## Sc2GeSiO7 (Cm)
rigid-ion Morse (force field) results
compression modulus: 162 GPa

## ordered Cd₀.₂₅Zn₀.₇₅S (P4̄3m)
DFT (PBEsol) results
compression modulus: 74 GPa

## TiPtAl2 (Fm-3m)
r2SCAN meta-GGA results
compression modulus: 154 GPa

## MgS (Fm-3m), on the lattice of MgSe
DFT (PBEsol) results
compression modulus: 40 GPa
measured: unstrained MgS (Fm-3m): bulk modulus = 78.9 GPa

## SnSi₂ (Cm)
DFT (PBEsol) results
compression modulus: 70 GPa

## AlRuO3 (Pm-3m)
r2SCAN meta-GGA results
remark: not the ground state
compression modulus: 214 GPa

## B2 nickel monoaluminide (Pm3̄m)
r2SCAN meta-GGA results
compression modulus: 176 GPa
measured: bulk modulus = 166 GPa

## ordered In₀.₅Al₀.₅P₀.₅Sb₀.₅ (Pmm2)
PET-MAD-S 1.6 (machine-learned potential) results
compression modulus: 58 GPa